Calculated properties

formula	space group	system	theory	remark	result
cubic lanthanum oxide	Ia-3, No. 206	B_{O} defect	HSE06	-	distance between B and its nearest neighbor La in the -2 charge state 2.43 angstrom; off-center displacement of B (charge state -2) 0.44 angstrom; distance between B and its nearest neighbor La in the -3 charge state 2.44 angstrom; off-center displacement of B (charge state -3) 0.40 angstrom
net deposition reaction 5TiF4(g) + 13SiH3N(CH3)2(g) = Ti5Si3(s) + 13CH3NCH2(g) + 10SiF2(g) + 26H2(g)	-	-	rev-vdW-DF2	this method missed its lab check, putting depositions too far uphill	ZPE-uncorrected reaction energy (electronic energies only) 30.05 eV; free energy of reaction, ΔG_r, at 200 °C and a partial pressure of 1 bar for each gas 7.39 eV; free energy of reaction, ΔG_r, at 300 °C and a partial pressure of 1 bar for each gas 3.39 eV; free energy of reaction, ΔG_r, at 400 °C and a partial pressure of 1 bar for each gas -0.65 eV
bare tetragonal SrTiO3(001), SrO-ended	-	ordered monolayer of the thiol C8H18S (R-SH → RS* + H*, R = octyl, H* on a surface anion), coverage 3.3 molecules nm⁻², 1 per surface cell	rev-vdW-DF2	this kind of calculation missed its lab check; such tilts were far too large	θ_tilt of the chains (vs surface normal) 54 degrees
conversion of adsorbed C2H4 to 2 CH2 adsorbates on the (210) surface of HfSi (Si-terminated, axis order b < c < a)	-	-	harmonic transition-state theory on optB88-vdW//rev-vdW-DF2	the same calculation in rev-vdW-DF2 missed its lab check on barriers	log10 of the forward rate constant in s⁻¹ at 200 °C -1.3; log10 of the forward rate constant in s⁻¹ at 300 °C 1.0; log10 of the forward rate constant in s⁻¹ at 400 °C 2.6; log10 of the reverse rate constant in s⁻¹ at 300 °C, per site at unit coverages -1.7; log10 of the fraction of gas-phase collisions with the surface that lead to reaction at 300 °C -7.4
clean W(110)	-	surface W atom (bonded to 10 W, and to C of the adsorbate; level with the adsorbate-free surface's top heavy atom) beside intact adsorbed Ta(NMe2)5, adsorbate coverage of 0.88 per nm²	r2SCAN ΔSCF on r2SCAN+rVV10 geometries	its lab check passed, but had no case like this; partly dissociated, with a bond stretched by over 18%; at best metastable, as a reacted form is lower	W 4f7/2 core-level binding energy relative to E_F (calibrated against one experimental peak) 31.17 eV; W 4f7/2 CLS relative to the substrate component -0.22 eV; initial-state component of the W 4f7/2 binding energy shift with respect to the substrate line -0.05 eV; screening component of the substrate-referenced tungsten 4f7/2 binding-energy shift -0.17 eV
diamond cubic silicon	-	In_{Si}-Au_{Si}, charge 0, spin 1, about C3v symmetry, nucleus: Si with 4 Si at 2.34 to 2.36 Å, 3.93 Å from the atom with the most spin, mean of 6 alike	r2SCAN on HSE06 geometries	the ground state is unsure; the isotropic part lacks core polarization	²⁹Si a_iso -5.18 MHz; A_dip(²⁹Si) (A∥ = A_iso + 2A_dip) -1.81 MHz
In2O3 in the amorphous state	-	In atom (bonded to 6 O at 2.05 to 2.25 Å), defect-free, melt-quenched sample 7	LAK on r2SCAN geometries	such values missed their lab check, which had only other elements; a learned potential made the glass	¹¹⁵In quadrupolar coupling constant C_Q 147 MHz
α-cristobalite SiO2(101) with 4.9 single silanols per nm²	-	band of the Hf-O stretch of O bonded to Hf and Ti (mixed with the Hf-O stretch of OH bonded to Hf; one mode per cell) at the reacting site after the step Hf-O-H* + Ti(OMe)4 → Hf-O-Ti(OMe)3* + MeOH (earlier: HfCl4 binds at O-H and loses Cl as HCl, then H2O replaces the grafted group's Cl with OH, releasing HCl (three times)), 1.6 nm² cell	rev-vdW-DF2	the product may have lower forms	average length of the bonds undergoing the stretching vibration 2.087 angstrom
zinc-blende indium phosphide	F-43m, No. 216	Pt_{In} defect, N↑ − N↓ equivalent to 2 μB at q = +1 and 3 μB at q = 0	r²SCAN	the spin is unsure; such values missed their lab check	emission bandwidth at 0 K for electron capture by a center of charge +1 0.11 eV
amorphous indium gallium oxide with an atomic In:Ga ratio of 1:1	-	O atom (bonded to 2 In and 1 Ga; 3.64 Å from the defect) at an O vacancy with one H 3.2 Å away (charge -1; as H on metal; the missing O was bonded to 3 In and 1 Ga; the metals nearest to the vacant site are Ga at 1.7 Å, In at 1.8 Å, In at 2.5 Å, Ga at 3.6 Å and Ga at 3.7 Å)	r²SCAN	such values missed their lab check; a learned potential made the glass; metals trap two of the electrons, and in HSE06 such forms are almost never as stable as charge +1	¹⁷O quadrupolar coupling constant C_Q 5.13 MHz; quadrupolar asymmetry parameter η_Q 0.57
m-hafnium oxide	-	Cu_{i}-Sr_{Hf}, charge 0, spin 1/2, about C1 symmetry, nucleus: O with 1 Cu at 1.90 Å, 2 Hf at 2.11 to 2.12 Å and 1 Sr at 2.42 Å, 1.9 Å from the atom with the most spin	HSE06	-	smallest-magnitude principal value of the ¹⁷O hyperfine tensor -13.2 MHz; ¹⁷O principal hyperfine coupling constant (middle by magnitude) -13.3 MHz; oxygen-17 hyperfine interaction tensor eigenvalue farthest from zero -62.5 MHz; core-polarization contribution to the ¹⁷O isotropic hyperfine coupling constant 13.1 MHz
clean Pt(111)	-	F atom (bonded to Pt of the surface; F-surface Pt 1.95 Å) of reacted ClF3 (split into ClF (on Pt) and 2 × F (on Pt)), adsorbate coverage of 0.94 per nm²	RPBE ΔSCF on r2SCAN+rVV10 geometries	its lab check passed, but had no case like this; other products may be lower	F 1s core-level binding energy relative to E_F (calibrated against one experimental peak) 681.45 eV
Hf adatom on free-standing single-layer hexagonal BN with a four-atom vacancy (one N plus its three nearest neighbours) and 6 O-substituted rim atoms	-	in its adsorbed configuration	r2SCAN+rVV10	-	Q_B(Hf) 1.10 e; Hirshfeld spin moment of Hf 0.01 μ_B; total spin moment of the cell 0.0 μ_B; minimum Hf–O distance 2.14 angstrom; minimum Hf–B distance 2.22 angstrom
aqueous-phase Si–N bond breaking by HF in silicon nitride modeled by the Si(NH2)2(OH)-NHSiH3 cluster	-	4 added explicit waters, c(etchant) = 1 mol/L, associative path instead of the lowest path located	r2SCAN-D4/SMD//B3LYP-D4	this method missed its lab check; ωB97M-V's Si-N barriers are far below those from measured etch rates	maximum Gibbs energy rise from the reactants or any minimum to a later transition state at 25 °C 48.1 kJ mol⁻¹
the reaction Al(Me-amd)I2* → AlI2* + Me-amd* on Al-terminated NiAl(100)	-	Me-amd: N,N'-dimethylacetamidinate	harmonic transition-state theory on RPBE//rev-vdW-DF2	a bond is so stretched that an adsorbate may be little more than its pieces; the surface itself rearranges; only an estimate, as no saddle converged; further bonds break past the saddle	log10 of the forward rate constant in s⁻¹ at 200 °C 1.3; log10 of the forward rate constant in s⁻¹ at 300 °C 3.2; log10 of the forward rate constant in s⁻¹ at 400 °C 4.5
adsorbed hydrogen atoms on the Al/Cu-terminated η2-CuAl(001) surface, indexed with b < c < a	-	surface cell area 1.23 nm²	optB88-vdW//rev-vdW-DF2	not checked against measurements; lies above a mixture of thinner and denser layers in rev-vdW-DF2	E_f per adsorbate at 10.6 nm⁻² (average, referenced to H2(g)) -0.01 eV
clean Ru(0001)	-	C atom (bonded to 3 H and C; one of 6 alike) of intact adsorbed 2,2,6,6-tetramethyl-3,5-heptanedione (enol), adsorbate coverage of 0.63 per nm²	r2SCAN ΔSCF on r2SCAN+rVV10 geometries	not checked against measurements	core-level C 1s binding-energy shift (relative to C bonded to 3 H and C in gaseous Hthd, a mean over 6 such atoms, after adding the adsorbate-free surface's work function) -1.33 eV; initial-state part of the C 1s shift (relative to C bonded to 3 H and C in gaseous Hthd, a mean over 6 such atoms, after adding the adsorbate-free surface's work function) 1.10 eV; final-state (screening) part of the C 1s shift (relative to C bonded to 3 H and C in gaseous Hthd, a mean over 6 such atoms, after adding the adsorbate-free surface's work function) -2.43 eV
protolytic elimination of HCl from WO2Cl2 + CH3SH to form WO2(CH3S)Cl in the gas phase	-	-	ωB97M-V//ωB97X-D3(BJ)	-	Eckart tunneling correction factor for the highest transition state at 100 °C 1.1; Eckart tunneling correction factor for the highest transition state at 200 °C 1; Eckart tunneling correction factor for the highest transition state at 300 °C 1; Eckart tunneling correction factor for the highest transition state at 400 °C 1
LiTaO3	R3c	(10-11) surface, LiNbO3-type structure, 16.9 Å slab, relaxed in the 1×1 cell, a corrugated cut whose sides interlock by 0.60 Å, with O outermost on both sides, on one of the slab's two faces, for the O atom 1.38 Å below the outermost atom	r²SCAN	may depend on the slab's thickness; the slab may have begun to change phase, so it may depend on the thickness	atomic displacement along the outward surface normal from the bulk-truncated position -0.06 angstrom; displacement parallel to the surface from the ideal bulk site 0.05 angstrom; QTAIM atomic charge -1.31 e; minimum O-Li distance 1.8 angstrom
reaction HfH(cyclo[CCHCHCHCH])CpCl* → HfH(cyclo[CCHCHCHCH])(Cp)* + Cl* on Hf/N-terminated HfN(100)	-	-	rev-vdW-DF2	this method missed its lab check	E_TS − E_IS, with the adsorbed reactant as initial state 0.27 eV
SiHI2 adsorbed on Si-terminated CoSi2(111) carrying 3.4 preadsorbed C2H5C5H4 per nm²	-	surface cell area 1.49 nm²	rev-vdW-DF2	this method missed its lab check on clean surfaces; an adsorbed state may be short-lived; the layer has a lower arrangement that the search missed; the clean surface's cell may differ in width	change in adsorption energy relative to the clean surface (positive = weaker binding) 1.01 eV
clean Co(0001)	-	ordered monolayer of the thiol C11H25NS (R-SH → RS* + ½ H2, R = 11-aminoundecyl), coverage 5.44 molecules nm⁻², 2 per surface cell	rev-vdW-DF2	not checked against measurements; uncertain by about 0.2 μB	change in slab spin moment due to the molecular overlayer (ferromagnetic state) -0.4 μB per molecule
GeSi3	P-4m2, No. 115	Ni_{Ge} defect, ordered phase of the alloy, optimal growth conditions for incorporation, chemical potentials of -1.05 eV (Ni) and 0 eV (Ge) relative to their elemental references	r2SCAN with HSE06 band edges	not checked against measurements	formation energy (charge +1, Fermi level at VBM) 2.50 eV
bare β-Si3N4(10-10)	-	surface N atom (bonded to 4 Si; 1.9 Å below the adsorbate-free surface's top heavy atom) beside intact adsorbed BCl3, coverage 0.76 per nm²	r2SCAN ΔSCF on r2SCAN+rVV10 geometries	its lab check passed, but had no case like this; at best metastable, as a reacted form is lower; a bond of the surface opens	E_B(N 1s) (adsorbate-free surface E_vac = 0, calibrated to one experimental line) 404.13 eV; N 1s CLS relative to the substrate component 0.62 eV; initial-state component of the N 1s binding energy shift with respect to the substrate line 1.06 eV; screening component of the substrate-referenced nitrogen 1s binding-energy shift -0.44 eV
zinc-blende aluminum phosphide	-	La_{Al} defect, neutral point defects, number density 1·10²⁰ cm⁻³	HSE06 (partly with r2SCAN force constants) + T-matrix and Boltzmann transport	the same calculation in r2SCAN missed its lab check; from a small supercell, whose images affect the defect strongly	lattice thermal conductivity κ_L at room temperature in the mass-only approximation for defect scattering 43.8 W/(m·K); LTC at room temperature with the defect modelled solely by changes in interatomic force constants 43.2 W/(m·K)
zinc telluride	F-43m, No. 216	H_i at the 30° Te-core Shockley partial, Burgers vector 1/6⟨112⟩, line direction ⟨110⟩, glide plane (111), lowest-energy core found, one defect per 17.3 Å of line	r²SCAN	this method missed its lab check in Si; includes the potential of a charged line, which depends on the cell	E_b to the dislocation (E_b > 0 attractive), E_F − E_VBM = 0.44 eV 1.39 eV; E_b to the dislocation (E_b > 0 attractive), E_F − E_VBM = 1.64 eV 0.13 eV
cubic yttrium oxide	Ia-3, No. 206	Si_{Y}-N_{O}, charge +3, C1 symmetry, local vibrational mode: the highest of 5, mainly a stretch of O-N	RPBE at r2SCAN's lattice	its lab check passed, but had no case like this	harmonic frequency 952 1/cm
amorphous indium zinc oxide with an atomic In:Zn ratio of 1:2	-	O atom (neighbours Zn at 1.92 Å (which has 4 O), Zn at 1.94 Å (4 O), In at 2.15 Å (6 O)), pristine structure from quench run 7, 1 eV line broadening, absolute energy scale set by the measured peak of ZnO	r2SCAN with a full core hole	such values missed their lab check; a learned potential made the glass	E_onset (O K-edge, σ = 0.25 Mb) 531.28 eV; O K-edge XAS centroid (528–548 eV) 538.44 eV; 1st peak energy in O K-XANES (of 3 peaks) 532.9 eV; energy of the 2nd of 3 peaks in the O K-edge XANES 536.9 eV; O K-edge absorption peak energy (3rd of 3 peaks) 544.4 eV
amorphous In-Ga-Zn oxide (In:Ga:Zn = 2:3:1)	-	O atom (bonded to 2 In and 1 Ga; 3.96 Å from the defect) at an O vacancy holding one H (charge +1; as H on metal; the missing O was bonded to 1 In and 2 Ga; nearest metals Ga at 1.8 Å, In at 1.9 Å, Ga at 2.8 Å, Ga at 3.3 Å and Ga at 3.4 Å)	r²SCAN	such values missed their lab check; a learned potential made the glass	¹⁷O quadrupolar coupling constant C_Q 5.05 MHz; quadrupolar asymmetry parameter η_Q 0.01
abstraction reaction Al(CH3)2Cl + NH2 → Al(CH2)(CH3)Cl + NH3 in the gas phase	-	-	transition-state theory with Eckart tunneling on CCSD(T)//ωB97X-D3(BJ)	this method's rates of abstraction were about tenfold off measurements; overstated, as the saddle lies below the reactants	log10 k at 100 °C (high-pressure limit, k in cm³ molecule⁻¹ s⁻¹) -10.0; log10 k at 200 °C (high-pressure limit, k in cm³ molecule⁻¹ s⁻¹) -10.7; log10 k at 300 °C (high-pressure limit, k in cm³ molecule⁻¹ s⁻¹) -11.1; log10 k at 400 °C (high-pressure limit, k in cm³ molecule⁻¹ s⁻¹) -11.3
AlN(10-10) with NH2 on every surface Al and H on every surface N, one per atom	-	reaction N-H* + SiCl4 → N-SiCl3* + HCl (first ligand exchange), 0.93 nm² surface cell	transition-state theory on ωB97M-V//r2SCAN+rVV10	r2SCAN+rVV10 missed its lab check on barriers; the products lie above the transition state; the saddle may be that of another motion	log10 of the rate constant in s⁻¹ from the adsorbed state at 400 °C 8.3
wurtzite gallium nitride	-	W_{Ga} defect, charge +2, spin 1/2, about Cs symmetry, nucleus: W with 4 N at 1.91 to 1.94 Å, part of the defect and with the most spin	DD-PBE0 on HSE06 geometries	transition-metal guests' couplings missed their lab check; the orbital term is left out, and may be large; the isotropic part lacks core polarization	b(¹⁸³W) (hyperfine tensor with A∥ = a + 2b) 28.3 MHz